Calculated properties

* TaSi (Immm), temperature: 1600: PET-MAD corrected by r2SCAN, by classical dynamics at 300 K linear expansion coefficient α at room temperature from MD with a DFT-corrected force field 5.6 ×10⁻⁶ K⁻¹